DFT results

Compound & Symmetry & Method & Remark & Result & lab value \\
\hline
GaAlAsSb & Pmm2 & LDA & - & shear modulus (Hill average) 37.34 GPa; Young's modulus (Hill average) 93.66 GPa & - \\
monoclinic Mn$_{3}$WP$_{2}$As$_{2}$ & Pm & PET-OMat-S (machine-learned potential) & - & shear modulus (Hill average) 87.66 GPa; Young's modulus (Hill average) 213.2 GPa & - \\
monoclinic Hf-Au-Cu-Al compound Hf$_{4}$AuCuAl$_{6}$ & C2/m & MACE-MPA-0 (machine-learned potential) & - & shear modulus (Hill average) 83.86 GPa; Young's modulus (Hill average) 210.8 GPa; Poisson's ratio (Hill average) 0.257; longitudinal speed of sound in a polycrystal 5.288 km/s; transverse speed of sound in a polycrystal 3.025 km/s; elastic Debye temperature 387.9 K & - \\
monoclinic tin lead silicide SnPbSi & Cm & PET-OMAD-S (machine-learned potential) & - & shear modulus (Hill average) 18.32 GPa; Young's modulus (Hill average) 48.20 GPa & - \\
tetragonal barium ruthenium tantalum oxide Ba$_{2}$RuTaO$_{6}$ & P4/mmm & MACE-MPA-0 (machine-learned potential) & - & shear modulus (Hill average) 71.40 GPa; Young's modulus (Hill average) 185.9 GPa; elastic constant C11 269.4 GPa; elastic constant C12 107.8 GPa; elastic constant C13 116.1 GPa; elastic constant C33 198.7 GPa & - \\
alpha-tin selenide & Pnma & LDA & - & shear modulus (Hill average) 22.39 GPa; Young's modulus (Hill average) 56.13 GPa; Poisson's ratio (Hill average) 0.253 & shear modulus 9.7 GPa (ultrasonic pulse echo), Young's modulus 39 GPa (α), Poisson's ratio 0.22 (α) \\
tetragonal Zn$_{5}$Se$_{2}$Te$_{3}$ & I$\bar{4}$m2 & Stillinger-Weber (force field) & - & shear modulus (Hill average) 29.02 GPa; Young's modulus (Hill average) 76.52 GPa; elastic constant C11 116.4 GPa; elastic constant C12 44.54 GPa; elastic constant C13 53.94 GPa; elastic constant C33 94.89 GPa & - \\
Cu2HgSiTe4 & I-4 & PET-MAD-S 1.6 (machine-learned potential) & - & shear modulus (Hill average) 21.03 GPa; Young's modulus (Hill average) 55.78 GPa; elastic constant C11 70.55 GPa; elastic constant C12 44.18 GPa; elastic constant C13 45.29 GPa; elastic constant C33 69.62 GPa & - \\
Ga4Al2N3P3 & P3m1 & PBEsol & doubtful & shear modulus (Hill average) 60.67 GPa; Young's modulus (Hill average) 154.7 GPa; elastic constant C11 196.5 GPa; elastic constant C12 61.63 GPa; elastic constant C13 70.07 GPa; elastic constant C33 238.1 GPa & - \\
ScGa2AlN4 & Pm & PET-OMAD-S (machine-learned potential) & - & shear modulus (Hill average) 76.91 GPa; Young's modulus (Hill average) 200.7 GPa & - \\
trigonal Cd$_{2}$STe & P3m1 & PBEsol & doubtful & shear modulus (Hill average) 13.04 GPa; Young's modulus (Hill average) 35.91 GPa; elastic constant C11 65.88 GPa; elastic constant C12 42.24 GPa; elastic constant C13 35.16 GPa; elastic constant C33 79.10 GPa & - \\
cubic strontium stannate & Pm$\bar{3}$m & PET-OMAD-S (machine-learned potential) & - & shear modulus (Hill average) 91.73 GPa; Young's modulus (Hill average) 229.3 GPa; elastic constant C11 302.2 GPa; elastic constant C12 78.01 GPa; elastic constant C44 80.21 GPa & - \\